Computed values

CsInNbCl<sub>6</sub> in C2/c, monoclinic; r2SCAN+rVV10; net spin moment: 0.11 μ_B/atom